Simulation summary

We ran HSE06 on a (100) film of Co<sub>2</sub>PtSi<sub>2</sub> (ca. 13 Å thick, in the ordered crystal's own setting, outermost Co sites occupied by Ni) and found that its density of states within about 0.2 eV of the Fermi level is 0.421 states/eV per atom. We ran HSE06 on L12 AgCu<sub>3</sub>(111) (4.3 Å thin film) and found that its density of states within about 0.2 eV of the Fermi level is 0.284 states/eV per atom. We ran LDA on tetragonal TiTa<sub>2</sub>Mo<sub>3</sub> (No. 123) and found that its density of states within about 0.2 eV of the Fermi level is 1.116 states/eV per atom. We ran rev-vdW-DF2 on monoclinic ordered PdSe<sub>0.5</sub>S<sub>1.5</sub>(100) (No. 4) (17.3 Å thin film) and found that its density of states within about 0.2 eV of the Fermi level is 0.294 states/eV per atom. We ran mBEEF on trigonal Nb<sub>4</sub>W<sub>3</sub>Mo<sub>2</sub> (No. 164) and found that its density of states within about 0.2 eV of the Fermi level is 0.508 states/eV per atom. We ran r2SCAN-L on cubic Rb<sub>2</sub>OsF<sub>6</sub> (No. 225) and found that its density of states within about 0.2 eV of the Fermi level is 0.898 states/eV per atom, its spin polarisation near the Fermi level is -100 % and its largest spin moment on one atom is 1.500 μB. We ran HSE06 on rhombohedral Au<sub>2</sub>AgCuIn (No. 160) and found that its density of states within about 0.2 eV of the Fermi level is 0.294 states/eV per atom. When Pt8In (I4/mmm) is calculated with mBEEF, the density of states within about 0.2 eV of the Fermi level is 0.947 states/eV per atom. We ran r2SCAN+rVV10 on tetragonal FePt<sub>2</sub>Ni(100) (No. 119) (9.3 Å thin film) and found that its density of states within about 0.2 eV of the Fermi level is 0.793 states/eV per atom, its spin polarisation near the Fermi level is -53.88 % and its largest spin moment on one atom is 3.457 μB. We ran HSE06 on the (110) surface of ScTiIrNi (F-43m) (6.6 Å film) and found that its density of states within about 0.2 eV of the Fermi level is 0.601 states/eV per atom. We ran HISS on hexagonal ZrAuIn (No. 186) and found that its density of states within about 0.2 eV of the Fermi level is 0.208 states/eV per atom. When monoclinic Ba<sub>3</sub>Zn<sub>4</sub>Ge<sub>2</sub> (No. 12) is calculated with PBEsol, the density of states within about 0.2 eV of the Fermi level is 0.599 states/eV per atom, the shear modulus (Hill average) is 21.54 GPa, the Young's modulus (Hill average) is 55.10 GPa, the Poisson's ratio (Hill average) is 0.279, the longitudinal speed of sound in a polycrystal is 3.528 km/s and the transverse speed of sound in a polycrystal is 1.952 km/s. We ran HSE06 on a (110) film of ZrNi<sub>2</sub>Ga (thickness ≈ 8 Å, In substituted for the outermost Ga) and found that its density of states within about 0.2 eV of the Fermi level is 0.395 states/eV per atom. We ran WC on tetragonal LaCoSi<sub>3</sub> (No. 107) and found that its density of states within about 0.2 eV of the Fermi level is 0.387 states/eV per atom. When the (010) surface of Ba4SbS2 (Cmcm) (14.6 Å film) is calculated with PBEsol, the density of states within about 0.2 eV of the Fermi level is 0.641 states/eV per atom. When the (11-20) surface of SrPtZn (P63/mmc) (6.5 Å film) is calculated with AM05 (remark: doubtful), the density of states within about 0.2 eV of the Fermi level is 0.387 states/eV per atom. We ran HSE06 on rhombohedral dibarium nitride(10-11) (No. 166) (13.4 Å thin film) and found that its density of states within about 0.2 eV of the Fermi level is 0.324 states/eV per atom. We ran r2SCAN+D4 on trigonal Cu<sub>2</sub>Al<sub>3</sub>(11-20) (No. 164) (4.1 Å thin film) and found that its density of states within about 0.2 eV of the Fermi level is 0.304 states/eV per atom. When the (110) surface of Sc2SbTe (P4/mmm) (14.5 Å film) is calculated with r2SCAN+SOC, the density of states within about 0.2 eV of the Fermi level is 0.523 states/eV per atom. We ran HSE06 on orthorhombic CaRh<sub>2</sub>B<sub>2</sub>(010) (No. 70) (9.2 Å thin film) and found that its density of states within about 0.2 eV of the Fermi level is 0.281 states/eV per atom. We ran r2SCAN on orthorhombic Mg<sub>2</sub>Ir<sub>3</sub>Zn<sub>3</sub>(010) (No. 38) (5.9 Å thin film) and found that its density of states within about 0.2 eV of the Fermi level is 0.728 states/eV per atom. We ran HSE06 on tetragonal CoPt<sub>2</sub>(100) (No. 139) (5.4 Å thin film) and found that its density of states within about 0.2 eV of the Fermi level is 0.334 states/eV per atom, its spin polarisation near the Fermi level is 30.95 % and its largest spin moment on one atom is 2.448 μB. We ran LDA on the (100) surface of Ca2CuO3 (Immm) (8.1 Å film) and found that its density of states within about 0.2 eV of the Fermi level is 0.230 states/eV per atom. When tetragonal SrCoSi (No. 129) is calculated with mBEEF, the density of states within about 0.2 eV of the Fermi level is 0.516 states/eV per atom.